Calculated properties

* Ta3Ru (space group P4/mmm): LDA density of states within about 0.2 eV of the Fermi energy 0.464 states/eV per atom, mean carrier speed at the Fermi energy 5.357 10⁵ m/s
* YScPdCu (space group Amm2): LDA density of states within about 0.2 eV of the Fermi energy 0.721 states/eV per atom, mean carrier speed at the Fermi energy 3.626 10⁵ m/s
* Ti3Pd (space group I4/mmm): LDA (remark: doubtful: the average over energy may be far from the value at the Fermi level itself, and can even change the other way) density of states within about 0.2 eV of the Fermi energy 1.603 states/eV per atom
* MnRuCoAl (space group F-43m): LDA density of states within about 0.2 eV of the Fermi energy 0.919 states/eV per atom, mean carrier speed at the Fermi energy 1.270 10⁵ m/s, spin polarization near E_F 94.98 %, maximum local spin moment 2.532 μB